PBEsol+D3(BJ) predicts that wurtz-stannite GaCd₂AgS₄ (uniaxially strained by -3.6% along [001]) has a harmonic mean of the directional hole effective masses of 0.413 m_e.
rVV10 predicts that C6H5I2N (P212121) (+2% biaxial strain in the (010) plane, other dimensions held) has a harmonic mean of the directional hole effective masses of 3.900 m_e, a strain energy per atom of 0.873 meV/atom and an average in-plane stress (tensile positive) of 0.459 GPa.
r2SCAN+rVV10 predicts that triclinic C₉Fe₃O₉Te₂ (P1̄, triclinic) (under an applied pressure of 0.5 GPa) (remark: doubtful) has a harmonic mean of the directional hole effective masses of 3.769 m_e.
HLE16 predicts that tetragonal ordered Ga₀.₈Al₀.₂P (I4̄m2, tetragonal) has a harmonic mean of the directional hole effective masses of 0.303 m_e.
GAM gives rhombohedral ordered Hg₀.₂₅Zn₀.₇₅S (R3m, rhombohedral) a harmonic mean of the directional hole effective masses of 0.507 m_e.
PBEsol gives trigonal ScBN₂ (P3m1, trigonal) a harmonic mean of the directional hole effective masses of 0.961 m_e.
r²SCAN predicts that monoclinic Pb₃Ge₅Se₂Te₆ (Cm, monoclinic) (uniaxially strained by -0.5% along [100]) (remark: doubtful) has a harmonic mean of the directional hole effective masses of 0.282 m_e.
PBEsol gives monoclinic ordered PbMg₀.₅Zn₀.₅Se₂ (Pm, monoclinic) a harmonic mean of the directional hole effective masses of 0.589 m_e.
HSE06 predicts that Na2ZnBr4 (Cmmm) (+1% biaxial strain in the (001) plane) (remark: doubtful) has a harmonic mean of the directional hole effective masses of 1.171 m_e.
r2SCAN+D3(BJ) predicts that triclinic P₄SeO₇ (P1̄, triclinic) (under an applied pressure of 6 GPa) (remark: doubtful) has a harmonic mean of the directional hole effective masses of 2.697 m_e.
r²SCAN predicts that trigonal ScNiTlF₆ (P312, trigonal) (remark: doubtful) has a harmonic mean of the directional hole effective masses of 7.794 m_e.
rev-vdW-DF2 predicts that tetragonal magnesium titanate (MgTiO₃) (P4mm, tetragonal) (remark: doubtful) has a harmonic mean of the directional hole effective masses of 1.414 m_e.